DFT results

Nb2MnCaN4 (Cmcm, orthorhombic) | DFT (r2SCAN) | fractional change in magnetic moment per fractional change in volume 1.60 | bulk modulus (K) 196 GPa
Ba2Cu2NpS5 (C2/m) | DFT (r2SCAN) | highest spin moment in any atom-centred sphere 3.00 μ_B
Ir3La (R-3m, rhombohedral) | DFT (r2SCAN) | elastic constant C11 282 GPa | elastic constant C12 171 GPa | elastic constant C13 131 GPa | elastic constant C33 349 GPa | elastic constant C44 39.9 GPa | elastic constant C14 31.4 GPa
Cs2AgSbBr6 double perovskite (Fm-3m) | r2SCAN+rVV10 | E_above_hull 0.0 meV atom⁻¹ | cohesive energy (E_coh) 2.88 eV/atom | volumetric mass density 4.69 g/cc | formation enthalpy with spin-orbit coupling -1.236 eV/atom
Fe2CoTlBr8 (P1, triclinic) | r2SCAN+U+rVV10 | magnitude of the Co spin magnetic moment with spin-orbit coupling 2.61 μ_B | net spin moment with SOC 5.99 μB per formula unit
Ti5Fe4Pt (P4/mmm) | r2SCAN+SOC | magnetocrystalline anisotropy constant 0.27 MJ/m³ | anisotropy energy E_ani 0.058 meV per magnetic atom | spin magnetization μ₀M 0.18 T
GaBeTlCl4 (P21/m, monoclinic) | r2SCAN+rVV10 | VB1–VB2 splitting 0.15 eV
GaAg3Ba2Ge4 (P-4m2, tetragonal) | DFT (r2SCAN) | bulk resistivity times mean free path along the axis where the product is largest 43.5 ×10⁻¹⁶ Ω m²